Calculated properties

GGA-PBEsol predicts that Si substituting for Ga (Si_Ga) in a sheet of Ga₂Mn₂Se₅ (dopant: Si, 12.5%) (remark: not the ground state; doubtful) has a workfunction of 3.77 eV. GGA-PBEsol predicts that the (010) TiInAgS₃ surface (Cmcm, No. 63) (15.1 Å thick) has a workfunction of 4.39 eV. r²SCAN predicts that a (010) film of NbHf₃VC₅ (~9 Å thick, indexed on the ordered crystal's axes, outermost Nb replaced by Ti) has a workfunction of 3.92 eV. LDA predicts that the (101̄0) Zr₃Sc₂N₄ surface (P3̄m1, No. 164) (11.1 Å thick) has a workfunction of 3.68 eV. HSE predicts that the (001) Zn₃ScMg surface (Cmcm, No. 63) (6.5 Å thick) has a workfunction of 4.21 eV. N12 predicts that a sheet of MoReW₂S₆Se₂ (remark: doubtful) has a workfunction of 4.08 eV. r²SCAN+D3(BJ)+SOC predicts that the (110) AlPtY₂ surface (P4/mmm, No. 123) (5.0 Å thick) has a workfunction of 3.49 eV. r²SCAN gives the (110) surface of Y3Pt2Si3 (Cmcm) (7.8 Å film) a workfunction of 3.29 eV. HSE gives a (110) film of Al₃Rh₂Nb (~8 Å thick, indexed on the ordered crystal's axes, outermost Al replaced by Cu) a workfunction of 4.45 eV. r²SCAN+SOC gives the (100) InCuAu₃ surface (Pmmn, No. 59) (8.3 Å thick) a workfunction of 4.58 eV. r²SCAN predicts that the (100) orthorhombic ruthenium diboride surface (8.6 Å thick) has a workfunction of 5.05 eV. r²SCAN predicts that the (010) Hf₃PTe₃ surface (P2₁/m, No. 11) (5.7 Å thick) has a workfunction of 4.45 eV. LDA gives the (100) AlAgSr₂ surface (P2₁/m, No. 11) (11.9 Å thick) a workfunction of 2.08 eV. r²SCAN+SOC gives the (11-20) surface of AuInSb (P3m1) (8.1 Å film) a workfunction of 4.53 eV. TM predicts that the (101) Sc₄Mg₅ surface (I4/mmm, No. 139) (8.4 Å thick) has a workfunction of 3.52 eV. HSE predicts that the (100) tantalum diarsenide surface (I4/mmm, No. 139) (10.2 Å thick) has a workfunction of 4.45 eV. vdW-DF-cx predicts that the (110) Ru₂Ti₃ surface (P4/mmm, No. 123) (8.6 Å thick) has a workfunction of 4.02 eV. SCAN+rVV10 predicts that the (110) surface of HfZr2Ag (P4/mmm) (11.1 Å film) has a workfunction of 3.92 eV. SOGGA gives the (001) In₄IrLa surface (Pmma, No. 51) (22.3 Å thick) a workfunction of 3.30 eV. GGA-PBEsol predicts that the (112̄0) AuTi₄C₂Sb surface (P6̄m2, No. 187) (7.8 Å thick) has a workfunction of 3.95 eV. v2-sregTM gives a sheet of MoTiSe₄ a workfunction of 5.79 eV. LDA predicts that the (112̄0) GaCuPdCa surface (R3m, No. 160) (17.1 Å thick) has a workfunction of 4.13 eV. GGA-PBEsol predicts that the (11-20) surface of MgLaPt4Al2 (R-3m) (4.3 Å film) has a workfunction of 4.17 eV. HSE gives the (010) Al₅Cu₂NiIr₂ surface (Amm2, No. 38) (4.2 Å thick) a workfunction of 4.83 eV. HISS gives the (100) AlGa₂Mn₃ surface (Cmmm, No. 65) (7.6 Å thick) a workfunction of 4.23 eV. r²SCAN predicts that the (001) InZn₂La surface (Pmma, No. 51) (23.0 Å thick) has a workfunction of 3.48 eV. HSEsol predicts that the (100) AlPt₂ScCa surface (I4̄m2, No. 119) (12.5 Å thick) has a workfunction of 3.47 eV. r²SCAN gives the (11-20) surface of VPdS2 (P-6m2) (4.6 Å film) a workfunction of 4.83 eV. SG4 predicts that the (100) surface of Y2Pd2Cu3 (C2/m) (8.9 Å film) has a workfunction of 3.24 eV. LDA gives the (001) surface of ZrTiSi (I4/mmm) (22.0 Å film) a workfunction of 3.56 eV. r²SCAN+rVV10 gives the (100) CoRuSc₄ surface (I422, No. 97) (12.5 Å thick) a workfunction of 2.76 eV. r²SCAN gives the (100) Ag₃Te surface (I4/mmm, No. 139) (8.5 Å thick) a workfunction of 4.47 eV.